| Compound | System | Functional | Lowest Hirshfeld group spin population among the N(CH3)2 ligands | max. Hirshfeld spin on one NMe2 ligand |
|---|---|---|---|---|
| gaseous AlH(NMe2)2⁺ | doublet, cation of: bis(dimethylamido)hydridoaluminium | ωB97X-D3(BJ) | 0.04 | 0.93 |